Calculated properties

## MFM capacitor at V = 0 (film: Pca21 ZrO₂ (001), both electrodes: Mo (110)), 8 cation planes thick, bcc Mo strained to fit the film, abrupt single-domain model, polarization counted from cubic fluorite, with 1/2 O added for each outermost cation at its top interface, at the top electrode
LDA on r²SCAN+rVV10 geometries results
remark: the same calculation in r2SCAN+rVV10 missed its lab check; includes any change in the interface's bonding
ΔΦB for electrons (P away from electrode − P toward electrode): -0.11 eV

## a shorted capacitor of polar (Pca21) HfO2 (111) between Ru(0001) electrodes, 6 cation planes thick, hcp Ru strained to fit the film, abrupt single-domain model, polarization counted from cubic fluorite, with 1/2 N added for each outermost cation at its top interface, at the bottom electrode
TASK on r²SCAN+rVV10 geometries results
remark: the same calculation in r2SCAN+rVV10 missed its lab check; includes any change in the interface's bonding
ΔΦB for electrons (P away from electrode − P toward electrode): -0.16 eV

## MFM capacitor at 0 V (ferroelectric: tetragonal P4mm BaTiO₃ (001), both electrodes: Pt (001)), 25 cation monolayers, BaO terminal planes, fcc Pt metal strained in-plane to the ferroelectric, atomically sharp single-domain model
r²SCAN+rVV10 results
remark: this method missed its lab check; includes any change in the interface's bonding
ΔΦB for electrons (P away from electrode − P toward electrode): -0.48 eV
eff. screening length: -0.056 Å

## ferroelectric orthorhombic (Pca2_1) Hf₀.₅Zr₀.₅O₂(111) sandwiched between short-circuited Pt(111) electrodes, 6 cation planes thick, ordered alloy, fcc Pt strained to fit the film, abrupt single-domain model, polarization counted from cubic fluorite, with W in place of all the outermost cations and 1 O added for each outermost cation at its top interface, at the top electrode
spin-polarized r²SCAN+rVV10 on geometries relaxed without spin results
remark: the same calculation in r2SCAN+rVV10 missed its lab check; an electrode reconstructed; sensitive to spin; includes any change in the interface's bonding
ΔΦB for electrons (P away from electrode − P toward electrode): 0.51 eV